Simulation summary

When BaNbS3 (Pm-3m) is calculated with HSE (remark: doubtful: it includes the strain energy of another functional's geometry), the energy of formation is -1.59 eV per atom.

When HfZrSnSe6 (R-3) (R-3 order with 100% unlike pairs) is calculated with rev-vdW-DF2, the energy of formation is -0.96 eV per atom.

When LuBiAl2O6 (P4/mmm) is calculated with rev-vdW-DF2, the energy of formation is -2.81 eV per atom.

We ran r²SCAN on MgSi2O5 (Cmcm) and found that its energy of formation is -2.86 eV per atom.

When C9H7As3 (P-1) is calculated with HSE06+D3(BJ), the energy of formation is 0.42 eV per atom.

We ran r²SCAN on Sc2Ni8ZnAu (P-4m2) and found that its energy of formation is -0.39 eV per atom.

We ran GGA-PBEsol on Sc2Ru4GaSn (P4/mmm) and found that its energy of formation is -0.44 eV per atom.

When TiRuRhAl (F-43m) is calculated with RPA@r2SCAN, the energy of formation is -0.98 eV per atom.

We ran GGA-PBEsol on Pt2Ga2Sn (P-3m1) and found that its energy of formation is -0.47 eV per atom.

When TaW7 (P4/mmm) is calculated with DFT-LDA, the energy of formation is -0.06 eV per atom.

We ran r²SCAN on HfFeCd4 (F-43m) (remark: not the ground state) and found that its energy of formation is 0.36 eV per atom.

We ran r²SCAN on CaLi4P2 (R-3m) and found that its energy of formation is -0.98 eV per atom.

When Ti4Co3Ni (Amm2) is calculated with GGA-PBEsol, the energy of formation is -0.41 eV per atom.

We ran SOGGA11 on Al5InNP3As2 (Pm) and found that its energy of formation is -0.53 eV per atom.

When Cu2Bi2TiO4SeS (Cmcm) is calculated with MACE-MPA-0 (machine-learned potential), the energy of formation is -1.23 eV per atom.

We ran MACE-MPA-0 (machine-learned potential) on Hg6S3Se2Te (R3m) and found that its energy of formation is -0.15 eV per atom.

We ran r²SCAN on InAl3AsSb3 (R3m) and found that its energy of formation is -0.31 eV per atom.

When Zn6Si2NF (Fm-3m) is calculated with WC, the energy of formation is 0.08 eV per atom.

We ran HSE on Sc4RhCo2Hg (R-3m) (remark: doubtful) and found that its energy of formation is -0.70 eV per atom.

We ran GGA-PBEsol on CaTiN2 (I4_1/amd) and found that its energy of formation is -1.35 eV per atom.

We ran HSE on CsNa2As (R3m) and found that its energy of formation is -0.41 eV per atom.

When Mg6SiGe3 (Immm) is calculated with SevenNet-l3i5 (machine-learned potential), the energy of formation is -0.11 eV per atom.

When Cs2US4 (I4/mmm) is calculated with HSE, the energy of formation is -1.46 eV per atom.

When RhCo6Al (P-6m2) is calculated with GGA-PBEsol, the energy of formation is -0.07 eV per atom.